Calculated properties

We ran r2SCAN+rVV10 on GeAs2 (Pbam) and found that its in-plane electron mass is 0.17 m_0, its electron effective mass for density of states calculations is 0.34 m_0, its effective density of states in the conduction band at 300 K is 5e+18 cm^-3, its energy separation between the two lowest conduction bands is 0.00 eV, its hole effective mass m$_h$* is 0.54 m_0 and its hole eff. mass (in-plane) is 0.44 m_0. We ran r2SCAN+rVV10 on C$_6$H$_{16}$Ag$_2$Cl$_4$N$_2$ (P2$_1$/c, no. 14) and found that its in-plane electron mass is 0.80 m_0, its electron effective mass for density of states calculations is 0.89 m_0, its effective density of states in the conduction band at 300 K is 2.1e+19 cm^-3, its energy separation between the two lowest conduction bands is 0.65 eV, its hole effective mass m$_h$* is 4.7 m_0 and its hole eff. mass (in-plane) is 3.2 m_0.